Relaxed structures from a DFT study of AlF2 adsorbed on Al-terminated Ni2Al3(10-11)

They can include metastable forms and reference structures, such as a clean host or a free molecule. Learned potentials proposed many of the starting structures, and made any amorphous part.

A slab (Al61F2Ni30), relaxed in rev-vdW-DF2 with the first 50 atoms held:
93
Lattice="11.7163 0 0 -5.5533 10.3166 0 0 0 25" pbc="T T F"
Al 5.361 1.13 6
Al 1.908 3.193 6
Al -1.546 5.256 6
Al 6.716 7.32 6
Al 3.262 9.383 6
Al 2.685 0.572 6.107
Al 8.154 1.882 6.054
Al -0.769 2.635 6.107
Al 4.7 3.946 6.054
Al 7.493 4.698 6.107
Al 1.246 6.009 6.054
Al 4.039 6.762 6.107
Al -2.208 8.072 6.054
Al 0.585 8.825 6.107
Al 6.055 10.136 6.054
Ni 9.837 0.777 7.418
Ni 6.383 2.841 7.418
Ni 2.929 4.904 7.418
Ni -0.524 6.967 7.418
Ni -3.978 9.031 7.418
Ni 7.162 0.221 7.528
Ni 3.708 2.284 7.528
Ni 0.254 4.348 7.528
Ni -3.2 6.411 7.528
Ni 5.063 8.474 7.528
Al 2.598 0.427 8.839
Al -0.856 2.49 8.839
Al 7.407 4.553 8.839
Al 3.953 6.617 8.839
Al 0.499 8.68 8.839
Al 5.391 1.179 8.892
Al 8.184 1.932 8.946
Al 1.937 3.243 8.892
Al 4.73 3.995 8.946
Al -1.517 5.306 8.892
Al 1.276 6.059 8.946
Al 6.746 7.369 8.892
Al -2.178 8.122 8.946
Al 3.292 9.433 8.892
Al 6.085 10.185 8.946
Ni 7.074 0.074 10.257
Ni 3.62 2.138 10.257
Ni 0.166 4.201 10.257
Ni -3.287 6.264 10.257
Ni 4.975 8.328 10.257
Ni 0.945 1.582 10.366
Ni 9.207 3.645 10.366
Ni 5.753 5.708 10.366
Ni 2.299 7.771 10.366
Ni -1.155 9.835 10.366
Al 8.098 1.797 11.637
Al 4.652 3.856 11.638
Al 1.185 5.93 11.64
Al 6.015 10.044 11.64
Al 2.606 0.444 11.706
Al -0.847 2.504 11.699
Al 7.435 4.6 11.741
Al 3.961 6.631 11.7
Al -2.265 7.976 11.67
Al 0.511 8.694 11.706
Al 5.411 1.213 11.768
Al 1.959 3.286 11.767
Al -1.489 5.338 11.793
Al 6.761 7.408 11.796
Al 3.32 9.472 11.767
Ni 0.825 1.413 13.184
Ni 9.088 3.457 13.164
Ni 5.647 5.515 13.165
Ni 2.208 7.586 13.186
Ni -1.254 9.669 13.185
Ni 9.897 0.85 13.266
Ni 6.42 2.901 13.257
Ni 2.965 4.991 13.267
Ni -0.487 7.07 13.266
Ni -3.906 9.111 13.266
Al 8 1.6 14.414
Al -0.748 2.719 14.445
Al 4.527 3.679 14.415
Al 1.055 5.747 14.409
Al 4.103 6.819 14.447
Al 5.915 9.845 14.407
Al 2.711 0.653 14.457
Al 5.347 1.108 14.478
Al 1.875 3.187 14.463
Al -1.607 5.245 14.518
Al 6.734 7.262 14.526
Al 0.646 8.889 14.456
Al 3.274 9.351 14.463
Al 7.462 4.644 14.552
Al -2.263 7.981 14.567
Al -3.311 6.231 16.447
F -2.345 7.836 16.418
F 8.244 5.944 18.083

A slab (Al61F2Ni30), relaxed in rev-vdW-DF2 with the first 50 atoms held:
93
Lattice="11.7163 0 0 -5.5533 10.3166 0 0 0 25" pbc="T T F"
Al 5.361 1.13 6
Al 1.908 3.193 6
Al -1.546 5.256 6
Al 6.716 7.32 6
Al 3.262 9.383 6
Al 2.685 0.572 6.107
Al 8.154 1.882 6.054
Al -0.769 2.635 6.107
Al 4.7 3.946 6.054
Al 7.493 4.698 6.107
Al 1.246 6.009 6.054
Al 4.039 6.762 6.107
Al -2.208 8.072 6.054
Al 0.585 8.825 6.107
Al 6.055 10.136 6.054
Ni 9.837 0.777 7.418
Ni 6.383 2.841 7.418
Ni 2.929 4.904 7.418
Ni -0.524 6.967 7.418
Ni -3.978 9.031 7.418
Ni 7.162 0.221 7.528
Ni 3.708 2.284 7.528
Ni 0.254 4.348 7.528
Ni -3.2 6.411 7.528
Ni 5.063 8.474 7.528
Al 2.598 0.427 8.839
Al -0.856 2.49 8.839
Al 7.407 4.553 8.839
Al 3.953 6.617 8.839
Al 0.499 8.68 8.839
Al 5.391 1.179 8.892
Al 8.184 1.932 8.946
Al 1.937 3.243 8.892
Al 4.73 3.995 8.946
Al -1.517 5.306 8.892
Al 1.276 6.059 8.946
Al 6.746 7.369 8.892
Al -2.178 8.122 8.946
Al 3.292 9.433 8.892
Al 6.085 10.185 8.946
Ni 7.074 0.074 10.257
Ni 3.62 2.138 10.257
Ni 0.166 4.201 10.257
Ni -3.287 6.264 10.257
Ni 4.975 8.328 10.257
Ni 0.945 1.582 10.366
Ni 9.207 3.645 10.366
Ni 5.753 5.708 10.366
Ni 2.299 7.771 10.366
Ni -1.155 9.835 10.366
Al 8.117 1.798 11.646
Al 4.64 3.866 11.647
Al 1.186 5.945 11.647
Al 6.026 10.053 11.65
Al 5.429 1.231 11.727
Al -0.838 2.496 11.712
Al 7.43 4.583 11.713
Al 3.953 6.65 11.711
Al 6.759 7.419 11.743
Al -2.272 7.968 11.681
Al 0.527 8.703 11.725
Al 2.637 0.496 11.777
Al 1.948 3.301 11.758
Al -1.484 5.338 11.767
Al 3.336 9.476 11.763
Ni -1.244 9.646 13.112
Ni 6.426 2.94 13.242
Ni 9.093 3.442 13.219
Ni 5.647 5.539 13.169
Ni -3.923 9.095 13.206
Ni 9.9 0.872 13.278
Ni 0.863 1.381 13.264
Ni 2.972 5.007 13.253
Ni -0.499 7.064 13.265
Ni 2.163 7.588 13.274
Al 5.222 1.176 14.379
Al 7.919 1.551 14.407
Al -0.678 2.764 14.44
Al 2.019 3.107 14.444
Al 4.58 3.768 14.447
Al 1.029 5.665 14.397
Al 6.758 7.285 14.425
Al 5.91 9.835 14.421
Al 7.508 4.737 14.481
Al -1.62 5.284 14.459
Al 4.104 6.845 14.456
Al 3.255 9.377 14.453
Al -2.347 7.908 14.618
Al 0.573 8.881 14.559
Al 2.683 0.422 14.698
F 0.169 8.959 16.375
Al -1.64 9.308 16.701
F -1.675 9.513 18.356

A slab (Al61F2Ni30), relaxed in rev-vdW-DF2 with the first 50 atoms held:
93
Lattice="11.7163 0 0 -5.5533 10.3166 0 0 0 25" pbc="T T F"
Al 5.361 1.13 6
Al 1.908 3.193 6
Al -1.546 5.256 6
Al 6.716 7.32 6
Al 3.262 9.383 6
Al 2.685 0.572 6.107
Al 8.154 1.882 6.054
Al -0.769 2.635 6.107
Al 4.7 3.946 6.054
Al 7.493 4.698 6.107
Al 1.246 6.009 6.054
Al 4.039 6.762 6.107
Al -2.208 8.072 6.054
Al 0.585 8.825 6.107
Al 6.055 10.136 6.054
Ni 9.837 0.777 7.418
Ni 6.383 2.841 7.418
Ni 2.929 4.904 7.418
Ni -0.524 6.967 7.418
Ni -3.978 9.031 7.418
Ni 7.162 0.221 7.528
Ni 3.708 2.284 7.528
Ni 0.254 4.348 7.528
Ni -3.2 6.411 7.528
Ni 5.063 8.474 7.528
Al 2.598 0.427 8.839
Al -0.856 2.49 8.839
Al 7.407 4.553 8.839
Al 3.953 6.617 8.839
Al 0.499 8.68 8.839
Al 5.391 1.179 8.892
Al 8.184 1.932 8.946
Al 1.937 3.243 8.892
Al 4.73 3.995 8.946
Al -1.517 5.306 8.892
Al 1.276 6.059 8.946
Al 6.746 7.369 8.892
Al -2.178 8.122 8.946
Al 3.292 9.433 8.892
Al 6.085 10.185 8.946
Ni 7.074 0.074 10.257
Ni 3.62 2.138 10.257
Ni 0.166 4.201 10.257
Ni -3.287 6.264 10.257
Ni 4.975 8.328 10.257
Ni 0.945 1.582 10.366
Ni 9.207 3.645 10.366
Ni 5.753 5.708 10.366
Ni 2.299 7.771 10.366
Ni -1.155 9.835 10.366
Al 8.109 1.794 11.648
Al 4.643 3.871 11.639
Al -2.249 7.99 11.637
Al 6.007 10.05 11.639
Al 2.615 0.451 11.715
Al 5.415 1.235 11.747
Al -0.837 2.523 11.728
Al 7.422 4.569 11.7
Al 1.184 5.914 11.681
Al 3.954 6.63 11.701
Al 0.508 8.703 11.722
Al 1.968 3.285 11.754
Al -1.499 5.354 11.758
Al 6.77 7.408 11.771
Al 3.323 9.467 11.768
Ni 0.829 1.391 13.196
Ni 9.096 3.442 13.219
Ni 5.657 5.524 13.183
Ni 2.171 7.602 13.209
Ni -1.271 9.649 13.22
Ni 9.881 0.851 13.276
Ni 6.429 2.948 13.252
Ni 2.953 5.004 13.279
Ni -0.443 7.028 13.279
Ni -3.92 9.109 13.261
Al 5.324 1.151 14.425
Al 7.947 1.577 14.417
Al 1.854 3.199 14.438
Al 4.518 3.693 14.406
Al 7.57 4.796 14.442
Al -1.475 5.195 14.44
Al 4.107 6.838 14.428
Al -2.376 7.739 14.383
Al 5.891 9.841 14.407
Al 2.712 0.646 14.47
Al -0.746 2.651 14.505
Al 6.705 7.305 14.478
Al 0.553 8.887 14.535
Al 3.247 9.363 14.485
Al 1.165 5.83 14.624
F 1.513 6.25 16.395
F 0.522 8.612 16.363
Al 2.226 7.946 16.887

A slab (Al61F2Ni30), relaxed in rev-vdW-DF2 with the first 50 atoms held:
93
Lattice="11.7163 0 0 -5.5533 10.3166 0 0 0 25" pbc="T T F"
Al 5.361 1.13 6
Al 1.908 3.193 6
Al -1.546 5.256 6
Al 6.716 7.32 6
Al 3.262 9.383 6
Al 2.685 0.572 6.107
Al 8.154 1.882 6.054
Al -0.769 2.635 6.107
Al 4.7 3.946 6.054
Al 7.493 4.698 6.107
Al 1.246 6.009 6.054
Al 4.039 6.762 6.107
Al -2.208 8.072 6.054
Al 0.585 8.825 6.107
Al 6.055 10.136 6.054
Ni 9.837 0.777 7.418
Ni 6.383 2.841 7.418
Ni 2.929 4.904 7.418
Ni -0.524 6.967 7.418
Ni -3.978 9.031 7.418
Ni 7.162 0.221 7.528
Ni 3.708 2.284 7.528
Ni 0.254 4.348 7.528
Ni -3.2 6.411 7.528
Ni 5.063 8.474 7.528
Al 2.598 0.427 8.839
Al -0.856 2.49 8.839
Al 7.407 4.553 8.839
Al 3.953 6.617 8.839
Al 0.499 8.68 8.839
Al 5.391 1.179 8.892
Al 8.184 1.932 8.946
Al 1.937 3.243 8.892
Al 4.73 3.995 8.946
Al -1.517 5.306 8.892
Al 1.276 6.059 8.946
Al 6.746 7.369 8.892
Al -2.178 8.122 8.946
Al 3.292 9.433 8.892
Al 6.085 10.185 8.946
Ni 7.074 0.074 10.257
Ni 3.62 2.138 10.257
Ni 0.166 4.201 10.257
Ni -3.287 6.264 10.257
Ni 4.975 8.328 10.257
Ni 0.945 1.582 10.366
Ni 9.207 3.645 10.366
Ni 5.753 5.708 10.366
Ni 2.299 7.771 10.366
Ni -1.155 9.835 10.366
Al 8.126 1.8 11.643
Al 4.645 3.863 11.649
Al 1.196 5.926 11.643
Al -2.269 8.007 11.638
Al -0.837 2.53 11.737
Al 7.422 4.571 11.705
Al 3.972 6.648 11.727
Al 0.509 8.708 11.705
Al 5.992 10.031 11.662
Al 2.634 0.468 11.752
Al 5.44 1.223 11.756
Al 1.951 3.278 11.783
Al -1.5 5.364 11.76
Al 6.776 7.4 11.762
Al 3.307 9.478 11.761
Ni 0.837 1.382 13.093
Ni 9.109 3.464 13.22
Ni 5.637 5.514 13.209
Ni -0.483 7.083 13.244
Ni 2.187 7.59 13.192
Ni -1.26 9.654 13.208
Ni 9.907 0.843 13.275
Ni 6.459 2.937 13.252
Ni 2.969 4.983 13.283
Ni -3.965 9.118 13.262
Al 5.334 1.138 14.444
Al 7.992 1.58 14.405
Al 4.533 3.649 14.42
Al 7.555 4.806 14.448
Al -1.519 5.237 14.449
Al 1.067 5.751 14.409
Al 6.643 7.34 14.445
Al -2.404 7.787 14.4
Al 3.305 9.335 14.445
Al -0.713 2.66 14.532
Al 1.869 3.143 14.509
Al 4.05 6.791 14.498
Al 0.647 8.921 14.451
Al 2.703 0.556 14.59
Al 5.949 9.97 14.598
F 0.008 0.145 16.378
Al 1.217 1.536 16.563
F 1.274 1.794 18.211

A slab (Al61F2Ni30), relaxed in rev-vdW-DF2 with the first 50 atoms held:
93
Lattice="11.7163 0 0 -5.5533 10.3166 0 0 0 25" pbc="T T F"
Al 5.361 1.13 6
Al 1.908 3.193 6
Al -1.546 5.256 6
Al 6.716 7.32 6
Al 3.262 9.383 6
Al 2.685 0.572 6.107
Al 8.154 1.882 6.054
Al -0.769 2.635 6.107
Al 4.7 3.946 6.054
Al 7.493 4.698 6.107
Al 1.246 6.009 6.054
Al 4.039 6.762 6.107
Al -2.208 8.072 6.054
Al 0.585 8.825 6.107
Al 6.055 10.136 6.054
Ni 9.837 0.777 7.418
Ni 6.383 2.841 7.418
Ni 2.929 4.904 7.418
Ni -0.524 6.967 7.418
Ni -3.978 9.031 7.418
Ni 7.162 0.221 7.528
Ni 3.708 2.284 7.528
Ni 0.254 4.348 7.528
Ni -3.2 6.411 7.528
Ni 5.063 8.474 7.528
Al 2.598 0.427 8.839
Al -0.856 2.49 8.839
Al 7.407 4.553 8.839
Al 3.953 6.617 8.839
Al 0.499 8.68 8.839
Al 5.391 1.179 8.892
Al 8.184 1.932 8.946
Al 1.937 3.243 8.892
Al 4.73 3.995 8.946
Al -1.517 5.306 8.892
Al 1.276 6.059 8.946
Al 6.746 7.369 8.892
Al -2.178 8.122 8.946
Al 3.292 9.433 8.892
Al 6.085 10.185 8.946
Ni 7.074 0.074 10.257
Ni 3.62 2.138 10.257
Ni 0.166 4.201 10.257
Ni -3.287 6.264 10.257
Ni 4.975 8.328 10.257
Ni 0.945 1.582 10.366
Ni 9.207 3.645 10.366
Ni 5.753 5.708 10.366
Ni 2.299 7.771 10.366
Ni -1.155 9.835 10.366
Al 8.089 1.812 11.641
Al -2.24 7.991 11.648
Al 6.007 10.05 11.639
Al 2.616 0.448 11.713
Al -0.836 2.53 11.72
Al 1.978 3.291 11.722
Al 4.643 3.859 11.677
Al 7.405 4.571 11.714
Al 1.193 5.896 11.707
Al 3.985 6.655 11.732
Al 0.511 8.709 11.729
Al 3.311 9.486 11.744
Al 5.416 1.221 11.779
Al -1.501 5.355 11.772
Al 6.784 7.409 11.766
Ni 2.207 7.612 13.135
Ni 9.873 0.869 13.239
Ni 0.821 1.397 13.183
Ni 9.095 3.463 13.18
Ni 2.989 4.992 13.179
Ni 5.641 5.533 13.222
Ni -1.271 9.648 13.228
Ni 6.391 2.96 13.326
Ni -0.414 7.018 13.318
Ni -3.902 9.122 13.273
Al 7.975 1.624 14.408
Al 1.788 3.289 14.369
Al 7.594 4.812 14.443
Al -2.363 7.726 14.404
Al 3.244 9.38 14.424
Al 5.884 9.861 14.408
Al 2.717 0.723 14.453
Al 5.319 1.141 14.474
Al -0.78 2.618 14.507
Al -1.394 5.162 14.458
Al 6.699 7.322 14.458
Al 0.631 8.883 14.493
Al 4.518 3.783 14.609
Al 4.049 6.84 14.562
Al 1.308 5.956 14.759
F 4.253 4.191 16.41
Al 3.137 5.666 16.722
F 3.099 5.724 18.388
